| Crystal | Space group | Method | Static dielectric constant κ | experiment |
|---|---|---|---|---|
| Sb3BO6 | P21 | HSE06 | 26.7 | - |
| Na3SrFe2P3O12 | C2/c | r²SCAN+U, with HSE06's ε∞ | 8.8 | - |
| MoTe2 | P63/mmc | HSE06+D3 | 17.8 | static permittivity 22.3 (2H, in the basal plane, infrared reflectivity) |
| MoW2Gd2O12 | P212121 | HSE06 | 6.3 | - |
| W3In2O12 | Pm | r2SCAN | 4.9 | - |
| BeLa2O4 | Pnma | r2SCAN | 15.3 | - |
| Ca7(CN2)3F8 | C2/m | r²SCANh | 7.7 | - |
| Al2Dy2TeSe5 | Amm2 | r²SCAN+D4 | 24.3 | - |